Computed values

Calculations on iridium thermal ALD on the Ir(111) surface by alternating Ir(acac)(CO)2 and H2 pulses (doses: 10 Pa for 2 s then 100 Pa for 10 s, with 5 s purges, acac: acetylacetonate) with a mean-field microkinetic model on optB88-vdW//rev-vdW-DF2 (worse than guessing on published processes) (remark: this model missed its lab check; the model has no sink for the precursor's carbon, so any that stays limits growth; no growth of Ir, with solid C favoured; that may be false, as this functional puts deposition too far uphill) yield a net growth per cycle (GPC) of Ir at 100 °C of 0.00 atoms/nm².